First-principles data

- barium copper oxide BaCuO2 [P3_121, No. 152], neutral copper-site vacancy (V_Cu), 36-site supercell, all Δμ = 0 relative to the elemental phases: r²SCAN+D3(BJ)-ATM (remark: doubtful: it includes the strain energy of another functional's geometry) E_f 1.62 eV
- Ni-Ag-Al compound Ni3AgAl4 [P4/mmm, No. 123], neutral nickel antisite on the silver site (Ni_Ag), 32-site supercell, all Δμ = 0 relative to the elemental phases: r²SCAN+rVV10 E_f -0.62 eV
- Li2PdTeO6 [R3], neutral O vacancy (site 1 of 2), 40-atom cell, from the pure elements: DFT-PBEsol E_f 2.35 eV
- Nb-Rh compound Nb4Rh [R-3m, No. 166], neutral rhodium-site vacancy (V_Rh), in the niobium-rich limit, using a cell of 35 atoms: DFT-r2SCAN E_f 3.00 eV
- KScSeTe [R3m, No. 160], neutral potassium-site vacancy (V_K), 28-site supercell, all Δμ = 0 relative to the elemental phases: DFT-r2SCAN E_f 2.59 eV
- LaRu2GeP [I4mm, No. 107], neutral lanthanum interstitial (La_i), 25-site supercell, all Δμ = 0 relative to the elemental phases: DFT-r2SCAN E_f 6.30 eV
- MgV2O2F6 [C2], neutral F interstitial, 33-atom cell, from the pure elements: r²SCAN+rVV10 (remark: doubtful: it includes the strain energy of another functional's geometry) E_f -2.70 eV
- AcBr2I [Cmcm, No. 63], neutral bromine antisite on the iodine site (Br_I), 24-site supercell, all Δμ = 0 relative to the elemental phases: rVV10 E_f -0.40 eV
- Zr4InC2S [P-6m2, No. 187], neutral carbon interstitial (C_i), 32-site supercell, all Δμ = 0 relative to the elemental phases: DFT-r2SCAN E_f 2.44 eV
- LaOH [R-3m, No. 166], neutral hydrogen-site vacancy (V_H), 24-site supercell, all Δμ = 0 relative to the elemental phases: DFT-PBEsol E_f 1.31 eV
- strontium nickel phosphide SrNi6P2 [P4/mmm, No. 123], neutral nickel interstitial (Ni_i), 36-site supercell, all Δμ = 0 relative to the elemental phases: DFT-r2SCAN E_f 1.45 eV
- Ca-Ir-Ni compound CaIrNi [C2/m, No. 12], neutral calcium-site vacancy (V_Ca), 36-site supercell, all Δμ = 0 relative to the elemental phases: DFT-HSE06 (remark: doubtful: it includes the strain energy of another functional's geometry) E_f 2.44 eV
- Hf-Ru-Al compound Hf6RuAl2 [P-62m, No. 189], neutral hafnium-site vacancy (V_Hf) (13-fold site), 27-site supercell, all Δμ = 0 relative to the elemental phases: DFT-HSE06 (remark: doubtful: it includes the strain energy of another functional's geometry) E_f 3.21 eV
- Mg-Sc-Pt compound Mg3ScPt12 [P4/mmm, No. 123], neutral magnesium antisite on the platinum site (Mg_Pt) (site 3 of 5), 32-site supercell, all Δμ = 0 relative to the elemental phases: DFT-PBEsol E_f -0.58 eV
- La-Ir-Sn compound LaIr6Sn4 [P-6m2, No. 187], neutral tin-site vacancy (V_Sn) (6-fold site), 33-site supercell, all Δμ = 0 relative to the elemental phases: PET-OMAD-S (machine-learned potential) E_f 2.99 eV
- CaB2NbO6 [R-3, No. 148], neutral lithium interstitial defect (Li_i), 40-site supercell, all Δμ = 0 relative to the elemental phases: DFT-PBEsol E_f 0.67 eV
- Cr-Ir-Al compound CrIrAl2 [Fm-3m, No. 225], neutral aluminum-site vacancy (V_Al), 32-site supercell, all Δμ = 0 relative to the elemental phases: DFT-PBEsol E_f 2.02 eV
- lanthanum ruthenium rhodium germanide La2Ru3RhGe4 [P-4m2, No. 115], neutral germanium-site vacancy (V_Ge) (next to 1 Ge, 2 Rh and 2 Ru), 30-site supercell, all Δμ = 0 relative to the elemental phases: r²SCAN+SOC (remark: doubtful: it includes the strain energy of another functional's geometry) E_f 3.78 eV
- vanadium iron germanide V2Fe3Ge [P6_3/mmc, No. 194], neutral vanadium-site vacancy (v_V), 36-site supercell, all Δμ = 0 relative to the elemental phases: BEEF-vdW (remark: doubtful: it includes the strain energy of another functional's geometry) E_f 2.80 eV
- V2NiAu [P4/mmm], neutral Ni vacancy, 32-atom cell, from the pure elements: vdW-DF-C09 (remark: doubtful: it includes the strain energy of another functional's geometry) E_f 2.27 eV
- gold nickel antimonide AuNiSb [F-43m, No. 216], neutral boron interstitial defect (B_i), 24-site supercell, all Δμ = 0 relative to the elemental phases: DFT-r2SCAN E_f 2.00 eV
- magnesium cadmium zinc oxide MgCd2Zn5O8 [Pm, No. 6], neutral cadmium-site vacancy (V_Cd) (site 1 of 2), 32-site supercell, all Δμ = 0 relative to the elemental phases: DFT-HSE06 (remark: doubtful: it includes the strain energy of another functional's geometry) E_f 5.15 eV
- CaInAlS4 [Cmcm], neutral In-on-Al antisite, 28-atom cell, from the pure elements: TM (remark: doubtful: it includes the strain energy of another functional's geometry) E_f 1.34 eV
- Cd6HgS4Se3 [R3m, No. 160], neutral mercury antisite on the sulfur site (Hg_S) (site 1 of 4), 42-site supercell, all Δμ = 0 relative to the elemental phases: DFT-HSE06 (remark: doubtful: it includes the strain energy of another functional's geometry) E_f 4.00 eV
- Sc4As3Se [Cmmm, No. 65], neutral selenium-site vacancy (V_Se), 32-site supercell, all Δμ = 0 relative to the elemental phases: r²SCAN+D3(BJ)-ATM (remark: doubtful: it includes the strain energy of another functional's geometry) E_f 4.67 eV
- hafnium tantalum selenide Hf3TaSe8 [P-3m1, No. 164], neutral hafnium interstitial (Hf_i), 36-site supercell, all Δμ = 0 relative to the elemental phases: rVV10 E_f -1.13 eV
- Hf-Pt-Ni-Al compound Hf3Pt2NiAl3 [P31m, No. 157], neutral nickel antisite on the platinum site (Ni_Pt), 27-site supercell, all Δμ = 0 relative to the elemental phases: DFT-PBEsol E_f 1.18 eV
- Sb6SeTe8, neutral tellurium-site vacancy (V_Te) (site 2 of 4) in a sheet, 30-site supercell, all Δμ = 0 relative to the elemental phases: DFT-HSE06 (remark: doubtful: it includes the strain energy of another functional's geometry) E_f 1.13 eV
- indium aluminum nitride InAl2N3 [R3, No. 146], neutral aluminum antisite on the indium site (Al_In) (site 2 of 2), 24-site supercell, all Δμ = 0 relative to the elemental phases: BLYP (remark: doubtful: it includes the strain energy of another functional's geometry) E_f -4.42 eV
- indium gallium aluminum arsenide In3Ga2Al3As8 [P222, No. 16], neutral indium-site vacancy (V_In) (site 2 of 3), 32-site supercell, all Δμ = 0 relative to the elemental phases: MACE-MPA-0+D3(BJ) (machine-learned potential) E_f 2.36 eV
- cadmium mercury selenide Cd6HgSe7 [R3m, No. 160], neutral selenium-site vacancy (V_Se) (site 1 of 7), 42-site supercell, all Δμ = 0 relative to the elemental phases: vdW-DF3-opt2 (remark: doubtful: it includes the strain energy of another functional's geometry) E_f 2.39 eV
- MgCdZn2O4 [P-42m], neutral Zn-on-Mg antisite, 32-atom cell, from the pure elements: DFT (LDA) (remark: doubtful: it includes the strain energy of another functional's geometry) E_f 2.20 eV